Computed values

formula & system & theory & remark & log10 of the high-pressure rate constant in s⁻¹ (200 °C) & log10 of the high-pressure rate constant in s⁻¹ (300 °C) & log10 of the high-pressure rate constant in s⁻¹ (400 °C) \\
\hline
gas-phase reaction TaF4(NiPr2) → TaF4(NHiPr) + propene & - & transition-state theory on ωB97M-V//PBE0-D3(BJ) & not checked against measurements & -13.4 & -8.6 & -5.3 \\
gas-phase reaction BiH2(NEtMe) → BiH2(NHMe) + C2H4 & - & transition-state theory on PBE0-D3(BJ) & not checked against measurements & -13.1 & -8.4 & -5.2 \\
the gas-phase reaction Zn(NEtMe)2 → Zn(NHMe)(NEtMe) + C2H4 & - & transition-state theory on ωB97M-V//PBE0-D3(BJ) & not checked against measurements & -16.4 & -11.1 & -7.4 \\
the gas-phase reaction InMe2(OiPr) → InMe2(OH) + propene & - & transition-state theory on CCSD(T)//PBE0-D3(BJ) & not checked against measurements & -14.6 & -9.6 & -6.1 \\
the gas-phase reaction InMe2(NHEt) → InHMe2 + HN=CHMe & - & transition-state theory on PBE0-D3(BJ) & not checked against measurements & -1.4 & 1.1 & 2.9 \\
the gas-phase reaction Hf(nBu)Cl3 → HfHCl3 + C4H8 & C4H8: 1-butene & transition-state theory on PBE0-D3(BJ) & not checked against measurements; the saddle lies below the separated products & -0.5 & 1.9 & 3.5 \\
the gas-phase reaction InH2(NEt2) → InH + HNEt2 & - & transition-state theory on ωB97M(2)//PBE0-D3(BJ) & not checked against measurements & -8.8 & -4.9 & -2.2 \\
gas-phase reaction SnMe3(NEtMe) → SnHMe3 + MeN=CHMe & - & transition-state theory on ωB97M(2)//PBE0-D3(BJ) & not checked against measurements & -14.5 & -9.6 & -6.1 \\